{"compound": "amorphous Si49Al24La22Sr5 oxide", "method": "HSE06 hybrid DFT", "remark": "a learned potential made the glass", "calculated E_gap (incl. tail states) [eV]": 5.72}